First-principles data

Q: What does r2SCAN+rVV10 give for K3AgI4 (space group P-421c)?
A: The volume is 37 Å³/atom.

Q: What does r2SCAN+U give for Ni2F5 (space group C2/c, no. 15)?
A: The net moment is 0.0 μB/atom.

Q: What does r²SCAN give for Ag2HgO2 (space group P41212)?
A: The net moment is 0.0 μB/atom.

Task: estimate the LDA force theorem, mean field result for Cu5F14 (space group P-1, no. 2) (transition: Curie).
Answer: mean-field Curie temperature by the force theorem 280 K

Task: estimate the r²SCAN result for Ti7N3 (space group R3m).
Answer: largest atomic moment 0.26 μB, magnetisation 0.00 T, size of the spin polarisation at Fermi level 0.0 % and lead of parallel spins over the best other order -1.4 meV per magnetic atom

Q: What does r²SCAN give for Ca4NH5 (space group Immm)?
A: The volume is 15 Å³/atom.

Task: estimate the PBE result for HoPt2Ge2 (space group P2_1/c, no. 14).
Answer: bulk modulus 131 GPa

Q: What does r2SCAN+rVV10 give for SbSiTe3 (space group R-3, no. 148)?
A: The volume is 32 Å³/atom.

Task: estimate the r²SCAN result for Y2Co3Ru3B4 (space group P2/m, no. 10).
Answer: net moment 0.1 μB/atom

Task: estimate the r²SCAN result for NaCa2ReH6 (space group P21/c).
Answer: mass that the first step gives off as H2 0.34 %

Task: estimate the PBE result for ZrNbW (space group Imma, no. 74).
Answer: density 10.49 g/cm³, energy above competing phases 30 meV/atom, cohesive energy 7.24 eV/atom and states at Fermi level 1.06 per eV per atom

Task: estimate the r2SCAN+U result for MnO(OH)2 (space group Cc, no. 9).
Answer: energy of formation -1.4 eV/atom

Q: What does r²SCAN give for IrB (space group Cmcm, no. 63) (NSP calculation)?
A: The volume is 11 Å³/atom.

Q: What does r²SCAN give for LiF (space group P6_3/mmc, no. 194)?
A: The density is 2.70 g/cm³, the energy above competing phases is 45 meV/atom and the cohesive energy is 4.35 eV/atom.
Measurements on LiF (Fm-3m) find a density of 2.639 g/cm³ (298 K, given as specific gravity). Measurements on LiF (NaCl structure, Fm-3m) find a cohesive energy of 4.39 eV per atom.

Q: What does r²SCAN give for Tl3CrTe3 (space group P6_3/m, no. 176)?
A: The volume is 35 Å³/atom.

Task: estimate the r2SCAN+rVV10 result for RbRuBrF5 (space group P2_1/m, no. 11).
Answer: largest atomic moment 1.49 μB, magnetisation 0.00 T and lead of parallel spins over the best other order -40.7 meV per magnetic atom

Q: What does r²SCAN give for NaCaAl4 (space group Pmma, no. 51)?
A: The volume is 21 Å³/atom.

Q: What does HSE06 give for BaYAgTe3 (space group Cmcm, no. 63)?
A: The theoretical band gap is 1.4 eV.

Q: What does HSE06+D3 give for Cu2ZrCl6 (space group P-31m, no. 162)?
A: The theoretical band gap is 2.6 eV.

Q: What does r2SCAN+U give for Fe5F14 (space group Cmmm, no. 65)?
A: The energy of formation is -2.6 eV/atom.

Q: What does r²SCAN give for LiIrS2 (space group P-3m1, no. 164)?
A: The energy of formation is -0.9 eV/atom.

Q: What does r2SCAN+rVV10 give for Li2V4O11 (space group C2/m, no. 12)?
A: The density is 3.49 g/cm³ and the cohesive energy is 5.71 eV/atom.

Q: What does PBE give for Mn2OsPdSb2 (space group P-4m2, no. 115)?
A: The net moment is 1.0 μB/atom.

Q: What does r2SCAN+rVV10 give for RbBaBi (space group P6_3/mmc, no. 194)?
A: The volume is 41 Å³/atom.